Calculations on trigonal RhCo [P3̄m1] with HSE06 (remark: doubtful: the cells may be in different spin or electronic states, so their differences needn't come from the stated change) yield a net moment of 1.26 μB/atom.
With PBEsol, we obtain for a (100)-oriented film of Pr₂Pt₂In (about 8 Å thick, with La for the outermost Pr) a net moment of 0.43 μB/atom.
With LDA+U, we obtain for orthorhombic BaEuH₂Cl₂ [Imma] a net moment of 1.17 μB/atom.
With HSE06, we obtain for the (112̄0) rhombohedral Ti₆WO₁₂ surface [R3̄] (9.0 Å film) a net moment of 0.21 μB/atom.
Calculations on FeCo8Ni3 [P-31m] with r2SCAN yield a net moment of 1.62 μB/atom.
With r²SCAN+rVV10, we obtain for the (100) tetragonal MnNiCu₂ surface [I4̄m2] (3.6 Å film) a net moment of 1.24 μB/atom.
With r²SCAN+rVV10, we obtain for FeNiB [Ima2] a net moment of 0.89 μB/atom.
Calculations on the (100) tetragonal CaCo₂Si₂N surface [I4/mmm] (3.7 Å film) with r2SCAN yield a net moment of 0.34 μB/atom.
Calculations on the (100) surface of FePd2Ni5 [I4/mmm] (9.1 Å film) with HSE12s yield a net moment of 1.08 μB/atom.
With r2SCAN, we obtain for orthorhombic Co₂InAg₃Cu₄ [Amm2] a net moment of 0.35 μB/atom.
With PBEsol, we obtain for hexagonal Ti₂PtAl₃ [P6₃/mmc] a net moment of 0.07 μB/atom.
With PBEsol, we obtain for the (100) tetragonal TbCuSb₂ surface [P4/nmm] (8.6 Å film) a net moment of 1.47 μB/atom.
With PBEsol, we obtain for the (001) orthorhombic GdRu₂B₂ surface [Fddd] (4.9 Å film) a net moment of 1.41 μB/atom.
Calculations on the (010) orthorhombic MnNi₅ surface [Cmmm] (15.7 Å film) with LDA yield a net moment of 0.86 μB/atom.
With r2SCAN, we obtain for the (110) surface of PdNiCu [I4mm] (3.7 Å film) a net moment of 0.41 μB/atom.
Calculations on orthorhombic MnFe₅Ni₄ [Pmmm] with LDA (remark: doubtful) yield a net moment of 1.10 μB/atom.
Calculations on orthorhombic Fe₂RuSn₃ [Imma] with HSE06 yield a net moment of 0.98 μB/atom.
Calculations on the (110) tetragonal CoAg₃Zn₄ surface [P4/mmm] (8.0 Å film) with r2SCAN yield a net moment of 0.20 μB/atom.
Calculations on FePtCu [Imm2] with LDA yield a net moment of 1.06 μB/atom.
With r2SCAN, we obtain for the (100) tetragonal Ba₂SrFeO₆ surface [I4/m] (11.8 Å film) a net moment of 0.40 μB/atom.
Calculations on triclinic Hf₄Mn₂Fe₃Co₃ [P1̄] with r2SCAN yield a net moment of 1.17 μB/atom.
Calculations on the (112̄0) rhombohedral Tl₂MnSnCl₆ surface [R3̄] (11.1 Å film) with HSE06 (remark: not the ground state) yield a net moment of 0.50 μB/atom.
Calculations on the (100) tetragonal SmPt₂Ge₂ surface [P4/nmm] (4.3 Å film) with PBEsol+SOC yield a net moment of 1.13 μB/atom.
Calculations on a (100)-oriented film of Sr₂RhCuO₆ (about 10 Å thick, with C for the outermost O) with HISS (remark: doubtful) yield a net moment of 0.25 μB/atom.
With r2SCAN, we obtain for tetragonal CoPd₃Ni₄ [I4/mmm] a net moment of 0.78 μB/atom.
Calculations on FePt3Ni2 [P-1] with PBEsol yield a net moment of 0.88 μB/atom.
With r2SCAN, we obtain for tetragonal Co₂Pd₂Ni [I4mm] a net moment of 1.01 μB/atom.
Calculations on monoclinic Cr₁₆CoNi [C2/m] with BEEF-vdW yield a net moment of 0.18 μB/atom.
With r²SCAN+rVV10, we obtain for triclinic VMnS₄ [P1̄] a net moment of 0.67 μB/atom.
Calculations on the (100) tetragonal ZrTaCoSi₂ surface [I4̄m2] (3.8 Å film) with HSE06 yield a net moment of 0.36 μB/atom.
With rev-vdW-DF2+SOC, we obtain for Ce2GeBr2 [P-3m1] a net moment of 0.34 μB/atom.
With HISS, we obtain for the (010) orthorhombic ScFeCo₂Sb₂ surface [Pmn2₁] (8.2 Å film) a net moment of 1.11 μB/atom.